First-principles data

Crystal & Symmetry & Theory & Result \\
\hline
C1 Cu1 K5 O5 & Aem2 & DFT-r2SCAN & effective hole mass along the crystallographic c axis 3.6 m_e; effective mass of holes in the b direction 26 m_e; m*$_{h}$,a 44 m_e \\
Cl5 Fr1 Sn2 & I4/mcm & r2SCAN+rVV10 & basal-plane hole effective mass 2.5 m_e; effective hole mass along the crystallographic c axis 8.5 m_e \\
Ga2 K2 O9 P2 & P-1 & DFT-r2SCAN & hole mass 22° off the (010) normal 4.2 m_e; effective mass of holes at 22° to the bc-plane normal 7.3 m_e; effective hole mass 13° away from the [11−1] direction 15 m_e \\
BaTeO$_{4}$ (barium tellurate) & Pbcn & DFT-r2SCAN & m*$_{h}$,a 1.5 m_e; effective hole mass along the crystallographic c axis 2.6 m_e; effective mass of holes in the b direction 3.2 m_e \\